Simulation summary

Formula & System & Functional & Remark & Log10 of the rate constant of crossing the barrier in s⁻¹ (from the adsorbed state, 300 °C) & Log10 of the rate constant of crossing the barrier in s⁻¹ (from the adsorbed state, 400 °C) \\
\hline
α-cristobalite SiO2(101) with 4.9 single silanols per nm² & reaction O-SiH(OH)2* + H2O → O-Si(OH)3* + H2 (co-reactant's ligand exchange; following O-H* + SiH(NMe2)3 → O-SiH(NMe2)2* + HNMe2 and then O-SiH(NMe2)2* + H2O → O-SiH(NMe2)(OH)* + HNMe2 and then O-SiH(NMe2)(OH)* + H2O → O-SiH(OH)2* + HNMe2; the grafted Si is bonded to one O of the surface), 1.63 nm² cell & transition-state theory on r²SCAN+rVV10 & this method missed its lab check on barriers; a higher saddle may lie on the way & -1.3 & 0.7 \\